Task: estimate the DFT-LDA result for CaAu2Al in R-3m.
Answer: electronic DOS in a window of about ±0.4 eV centered on the Fermi energy 0.452 states/eV per atom